Calculated properties

Mg3BN3 (P4/mmm), substitutional C on the N site (C_N) (6-fold site), sublattice concentration 1/24 by r2SCAN -> net μ_spin per cell 1 Bohr magnetons, maximum spin magnetic moment on a single atom 0.418 Bohr magnetons
K2CdTiO4 (I-4), substitutional vanadium on the Ti site, sublattice concentration 1/4 by PBEsol (remark: doubtful: it relaxed to a cell whose proportions differ from the given one's by over 8%) -> net μ_spin per cell 0.732 Bohr magnetons, maximum spin magnetic moment on a single atom 0.444 Bohr magnetons
Cu2ZrSSeTe (P-1), neutral antisite Se on the Cu sublattice (Se_Cu) (next to 1 Cu, 2 S, 2 Se and 2 Zr), 24 atoms/cell by rVV10 (remark: doubtful: the moment doesn't fit the electron count, so bands are partly filled on this k-mesh) -> net μ_spin per cell 0.622 Bohr magnetons, maximum spin magnetic moment on a single atom 0.160 Bohr magnetons
Cd4S3Te (Pm), Tl substituting for Cd (site 2 of 4), 1 in 16 by PBEsol -> net μ_spin per cell 0.926 Bohr magnetons, maximum spin magnetic moment on a single atom 0.172 Bohr magnetons